tetragonal Fe6InSb [P4/mmm], (001) biaxial strain, ε = +2.4% | HSE12 | average DOS within approximately ±0.2 eV of the Fermi level 0.401 states/eV per atom | spin polarisation of the electronic states near the Fermi level -58.40 % | highest spin magnetic moment among all atomic sites 3.284 μ_B
tetragonal AuNiSn4 [P4/mmm] | r²SCAN | average DOS within approximately ±0.2 eV of the Fermi level 0.398 states/eV per atom
tetragonal Ag6As2Sr [P4/mmm], at 3 GPa | vdW-DF2 | average DOS within approximately ±0.2 eV of the Fermi level 0.317 states/eV per atom
Nb3V3Fe2 [C2/m] | SCAN+rVV10 | average DOS within approximately ±0.2 eV of the Fermi level 0.626 states/eV per atom
hexagonal Ga2LaNi4Y [P-6m2], (0001) biaxial strain, ε = +1.2% | DFT-LDA | average DOS within approximately ±0.2 eV of the Fermi level 0.597 states/eV per atom | strain energy E_s 3.155 meV per atom | average in-plane normal stress (+ tensile, − compressive) 2.745 GPa
monoclinic InLa4SbSe2 [P2/m] | HISS | average DOS within approximately ±0.2 eV of the Fermi level 0.249 states/eV per atom
tetragonal HfSe6Sr2Ti [P4mm], at 1 GPa | r²SCAN-L | average DOS within approximately ±0.2 eV of the Fermi level 0.157 states/eV per atom
trigonal NiRh2Ru7 [P3m1], -4.5% (0001) biaxial strain, out-of-plane dimension fixed | MS-B86bl | average DOS within approximately ±0.2 eV of the Fermi level 0.838 states/eV per atom
trigonal HfSnTe6Zr [P3m1], (11-20) biaxial strain, ε = +1.6% | HSE | average DOS within approximately ±0.2 eV of the Fermi level 0.105 states/eV per atom
SmZn2Ge2 [I4/mmm], on the lattice of SmAg2Ge2 | PBEsol+SOC | average DOS within approximately ±0.2 eV of the Fermi level 1.981 states/eV per atom | highest spin magnetic moment among all atomic sites 5.473 μ_B | maximum absolute site-resolved orbital moment m_orb 1.713 μ_B
V3WC4 [P4/mmm] | HSEsol | average DOS within approximately ±0.2 eV of the Fermi level 0.412 states/eV per atom | single-crystal elastic constant C11 720.7 GPa | single-crystal elastic constant C12 254.5 GPa | single-crystal elastic constant C13 160.9 GPa | single-crystal elastic constant C44 222.7 GPa
tetragonal AgAu4 [I4/m] | optB88-vdW+SOC | average DOS within approximately ±0.2 eV of the Fermi level 0.284 states/eV per atom
C15 Co2Nb | WC (remark: doubtful: the average over energy may be far from the value at the Fermi level itself, and can even change the other way) | average DOS within approximately ±0.2 eV of the Fermi level 1.576 states/eV per atom
trigonal Co3CuIn2 [P3m1], at 4.5 GPa | BLYP | average DOS within approximately ±0.2 eV of the Fermi level 1.109 states/eV per atom | spin polarisation of the electronic states near the Fermi level -65.23 % | highest spin magnetic moment among all atomic sites 1.480 μ_B
monoclinic Co2Se3 [P21/m], uniaxial [001] strain of +1%, laterally clamped | vdW-DF2 | average DOS within approximately ±0.2 eV of the Fermi level 0.526 states/eV per atom
tetragonal MgPd4Sb3Sr2 [P-4m2], (100) biaxial strain, ε = +3.6% | GGA-PBEsol | average DOS within approximately ±0.2 eV of the Fermi level 0.456 states/eV per atom | average in-plane normal stress (+ tensile, − compressive) 4.609 GPa